Simulation summary

When tetragonal KSn2Cl5 in I4/mcm, #140 is calculated with DFT-r2SCAN (remark: doubtful), the CBM effective mass is 0.50 m₀.

We ran DFT-PBE on orthorhombic MgAl3 in Cmmm, #65 (-3% (001) biaxial strain) and found that its volume per atom is 17 Å3/atom.

When rhombohedral ordered Si0.5Ge2.5N4 in R-3m, #166 (shear strain of +6.75% between the [11-20] and [1-100] directions) is calculated with DFT-PBEsol, the avg. NN distance rNN is 1.910 Å, the minimum first-shell distance around Si is 1.901 Å and the maximum distance from Si to its first-shell neighbors is 1.942 Å.

When monoclinic K2PbGeO4 in C2, #5 is calculated with DFT-PBEsol (remark: doubtful), the reciprocal of the direction-averaged inverse hole effective mass is 4.062 m₀.